Within ωB97X-D3(BJ), the gas-phase abstraction Al(CH3CH(CH3)O)(CH3)2 + H → Al(CH3C(CH3)O)(CH3)2 + H2 is found to have a Hirshfeld stockholder charge on the first product's aluminum atom of 0.62 e, a length of the new H-H bond in the second product of 0.76 angstrom and a second-product Mayer bond order for the new H-H bond of 1.00.